compound  space group  system  method  frequency of the lowest Γ-point optical mode (negative values denote imaginary frequencies) [1/cm]
CrB-type scandium monosilicide  #63  -1% uniaxial strain along [010]  GAM  226.7